Compound	Symmetry	Functional	Volume [A^3/atom]
Cs2TaNbO6	P4/mmm	WC	13.8